Computed values

Crystal  Symmetry  Functional  Energy of mixing from TaNbO5 and TaVO5 in the P2/m structure [meV/atom]
monoclinic VNbTa₂O₁₀  Pm, #6  PBE  1.210